First-principles data

HSE06 on r2SCAN geometries run on melt-quenched amorphous InGaZnO4 (quench rate 270 K/ps), Ga atom (neighbours O at 1.84, 1.85, 1.85 and 1.89 Å; nearest metal Ga at 3.06 Å; 4.18 Å from the defect) at an O vacancy (charge +1; the missing O was bonded to 1 In, 1 Ga and 2 Zn; nearest metals Ga at 1.8 Å, Zn at 2.1 Å, In at 2.3 Å, Zn at 2.7 Å and Ga at 3.5 Å) (remark: a learned potential made the glass; it may ionize in a larger cell; this form is never the stable one in HSE06) finished: Ns↑ − Ns↓ in the atom's PAW sphere = 0.004 electrons, p-projected spin density integrated over the atomic PAW sphere = 0.006 electrons, spin-up minus spin-down d occupation in the atom's PAW sphere = 0.001 electrons